Computed values

Cu (space group Fm-3m), F-N pair (F on Cu's site and interstitial N), 108-site supercell, 2.62 Å apart, sharing no host neighbours, N beside 5 Cu by PBEsol on rescaled r²SCAN geometries (remark: not checked against measurements) => E_b (positive if bound) 0.281 eV